Calculated properties

At the PBEsol level, NbSi5C6 [P3m1] shows a mean density of states in a window of roughly ±0.4 eV centred on E_F of 0.203 states/eV per atom.
According to PET-OMat-S (machine-learned potential), D022 NbAl3 [I4/mmm] (remark: without LO-TO splitting) has a highest Γ-point phonon frequency of 350 cm^-1.
At the PBE level, Ge₃S₂Se [P3̄m1] shows a Voigt–Reuss–Hill shear modulus of 45.23 GPa, an E_Hill of 108.2 GPa, an elastic constant C11 of 120.1 GPa, an elastic constant C12 of 26.04 GPa, an elastic constant C13 of 36.43 GPa and an elastic constant C33 of 97.91 GPa.
According to r2SCAN, NaLi₂CuS₂ [P6̄m2] (remark: doubtful: it includes the strain energy of another functional's geometry) has a heat of formation of -0.9 eV per atom.
According to PBEsol, K₄CdP₂ [R3̄m] (+1.6% uniaxial deformation along [112̄0]) (remark: doubtful) has a direction-averaged hole mass m_h (harmonic mean) of 2.185 m₀.
At the PBE level, BaHg [Pm3̄m] ((001) biaxial strain, ε = +2%) shows a V/N of 38 Å^3/atom.
According to PBE, o-HfO₂ [Pca2₁] has a lowest ω_opt(Γ) (< 0 if imaginary) of 116.3 cm^-1, a mean clamped-ion dielectric constant of 4.992 and a zero-frequency electronic refractive index (directional average) of 2.234. When HfO2 (phase not stated) is measured, the electronic permittivity is 4 (from refractive index squared) and the refractive index is 1.95 (infrared).
According to GFN1-xTB (tight binding), rock-salt SiC (+2.4% uniaxial deformation along [111]) has a lowest ω_opt(Γ) (< 0 if imaginary) of 242.6 cm^-1.